{"formula": "wurtzite AlN", "sg": "P6₃mc, #186", "case": "Pd_Al, charge -1, spin 1, about Cs symmetry, nucleus: Al with 4 N at 1.84 to 1.90 Å, 3.17 Å from the atom with the most spin, mean of 2 alike", "xc": "DD-PBE0 on HSE06 geometries", "²⁷Al CQ [MHz]": -4.79, "atomic spin population (Voronoi partitioning) [electrons]": 0.004}